Calculated properties

bare RuO2(110), ordered monolayer of the thiol C18H38S (R-SH → RS* + H*, R = octadecyl, H* on a surface anion), 2.55 molecules per nm², 1 per cell
functional: optB88-vdW on rev-vdW-DF2 geometries
remark: not checked against measurements; r2SCAN+rVV10's magnetism here may be an artefact; noisy by about 0.05 eV
bare-surface work function Φ_0: 5.75 eV

bare Ti(0001) surface, ordered monolayer of the carboxylic acid C5H10O2 (R-COOH → RCOO* + ½ H2, R = butyl), 2-molecule cell, 5.39 molecules/nm²
functional: r2SCAN+rVV10 on rev-vdW-DF2 geometries
remark: not checked against measurements; r2SCAN+rVV10's magnetism here may be an artefact
bare-surface work function Φ_0: 4.63 eV

bare Al(111) surface, ordered monolayer of the phosphonic acid C6H7O3P (R-PO(OH)2 → RPO3H* + ½ H2, R = phenyl), 1-molecule cell, 3.63 molecules/nm²
functional: optB88-vdW on rev-vdW-DF2 geometries
remark: not checked against measurements; noisy by about 0.05 eV
bare-surface work function Φ_0: 4.23 eV

bare Pd(111) surface, ordered monolayer of the thiol C8H18S (R-SH → RS* + ½ H2, R = octyl), 2-molecule cell, 4.36 molecules/nm²
functional: optB88-vdW on rev-vdW-DF2 geometries
remark: not checked against measurements; r2SCAN+rVV10's magnetism here may be an artefact; noisy by about 0.05 eV
bare-surface work function Φ_0: 5.57 eV